Simulation summary

At the r2SCAN molecular dynamics level, the recoil ejection of Al from the surface of initially bare Al(110), then modified (added O: 1.1 per nm²) (kick along the outward normal to the Al atom, which has 6 Al-Al and 1 Al-O bonds to the surface and lies 0.43 Å below the highest atom, 0.90 nm² cell at 0 K, one trajectory after a recoil of 5.551 eV) shows a ΔPE at 73.67 fs of 3.73 eV, a ΔPE at 91.44 fs of 3.90 eV and a ΔPE at 112.44 fs of 4.11 eV.

At the r2SCAN molecular dynamics level, the recoil ejection of SiBr from the surface of (100) silicon substrate, originally bare with buckled dimers in a p(2×2) pattern, that has taken up 1.7 × 10¹⁴ Br atoms cm⁻² (one run with SiBr recoiling as a unit at an initial 16.93 eV along the outward normal, bound to the surface by 3 Si–Si bonds, its Si starting 2.08 Å below the uppermost atom, 1.18 nm² supercell at 0 K) shows a ΔPE at 9.5 fs of 0.91 eV, a ΔPE at 19.47 fs of 2.67 eV, a ΔPE at 29.74 fs of 4.20 eV, a ΔPE at 40.39 fs of 5.18 eV, a ΔPE at 53.41 fs of 6.24 eV and a ΔPE at 65.24 fs of 7.19 eV.

According to r2SCAN molecular dynamics, the recoil ejection of MoH from the surface of (110)-oriented molybdenum with 4.8 × 10¹⁴ hydrogen atoms/cm² added to its bare surface (7.958 eV outward recoil normal to the surface applied to all of MoH including shared ligands, one trajectory, 10 Mo-Mo, 1 Mo-H, 2 H-Mo bonds to the surface, Mo 1.10 Å below the highest atom, A = 0.84 nm², T = 0 K) has a ΔPE at 150.39 fs of 7.02 eV and a ΔPE at 198.79 fs of 7.24 eV.

At the r2SCAN molecular dynamics level, the recoil ejection of H from the surface of Ge(100)-(2×1), with one H on each dimer atom (kick 50° from the outward normal at a random open azimuth to the H atom, which has 1 H-Ge bond to the surface and is outermost, 1.28 nm² cell at 0 K, one trajectory after a recoil of 3.892 eV) shows a ΔPE at 3.66 fs of 1.76 eV, a ΔPE at 10.35 fs of 2.93 eV, a ΔPE at 21.11 fs of 3.12 eV, a ΔPE at 33.11 fs of 3.13 eV and a ΔPE at 45.91 fs of 3.14 eV.

According to r2SCAN molecular dynamics, the recoil ejection of Ge from the surface of bare rutile GeO₂(110) (T = 0 K, cell area A = 1.07 nm², E_recoil = 15.68 eV, outward and ⊥ surface, Ge bound to 5 substrate O atoms, height −1.48 Å relative to the topmost atom, single trajectory) has a ΔPE at 77.42 fs of 11.88 eV, a ΔPE at 95.42 fs of 12.67 eV and a ΔPE at 116.42 fs of 13.00 eV.

At the r2SCAN molecular dynamics level, one impact of a neutral 75 eV Ar atom on clean Cu(111) (incident perpendicular to a 0 K slab, targeted 0.1 Å from the uppermost Cu atom, undeflected path passing 0.10 Å from a top Cu atom and 1.36 Å from one 2.1 Å below the top, depths positive below and negative above the uppermost host atom) (remark: the pseudopotentials make the closest collision's repulsion too high; one trajectory, not a mean) shows a ΔPE at 500.9 fs of 12.54 eV.

At the r2SCAN molecular dynamics level, one impact of a neutral 5 eV O atom on structurally rearranged amorphous Si₃N₄ surface bearing NH₂ and NH groups (θ = 0° from the surface normal, impact parameter b = 1.12 Å (N, depth 4.2 Å) and 0.41 Å (Si, depth 5.2 Å), T_slab = 0 K, depth = 0 at the topmost host atom, negative above) (remark: the total energy wasn't well conserved; one trajectory, not a mean; a learned potential made the glass) shows a ΔPE at 1.2 fs of -0.08 eV, a ΔPE at 9.2 fs of -0.14 eV, a ΔPE at 17.2 fs of -0.19 eV, a ΔPE at 25.2 fs of -0.23 eV, a ΔPE at 33.1 fs of -0.26 eV and a ΔPE at 41 fs of -0.48 eV.

At the r2SCAN molecular dynamics level, one impact of a neutral 15 eV Ar atom on W(110) with 14.2 nm⁻² of F added to the clean surface (normal incidence, trajectory passing 1.68 Å from a F atom 1.6 Å above the top and 1.37 Å from a F atom 1.3 Å above the top, slab at 0 K, depth measured down from the host's highest atom, negative above it) (remark: one trajectory, not a mean) shows a ΔPE at 296.2 fs of 3.83 eV.

At the r2SCAN molecular dynamics level, one impact of a neutral 35 eV Ar atom on reconstructed F-terminated a-Al₂O₃ surface (normal-incidence trajectory aimed 0.1 Å off the highest atom (F), 0.07 Å from F at height 1.3 Å above the top and 0.98 Å from top-level Al, slab at 0 K, depths from the highest host atom, positive downward) (remark: one trajectory, not a mean; a learned potential made the glass) shows a ΔPE at 51.5 fs of 11.97 eV, a ΔPE at 75.9 fs of 20.15 eV, a ΔPE at 149.3 fs of 19.34 eV, a ΔPE at 175.1 fs of 16.44 eV, a ΔPE at 199.8 fs of 15.53 eV and a ΔPE at 251.7 fs of 12.67 eV.